Simulation summary

- Pt2Ga2Al in P-3m1: r2SCAN meta-GGA mass per unit volume 11.44 g/cm³, mean nearest-neighbour (NN) spacing 2.524 Å, lattice parameter a 4.240 Å, lattice constant c 5.190 Å, ⟨d_NN⟩ (Pt site, 11-fold coordination) 2.708 Å
- Sc3Pd2Cu in P4/mmm: r2SCAN meta-GGA E_form -0.72 eV atom⁻¹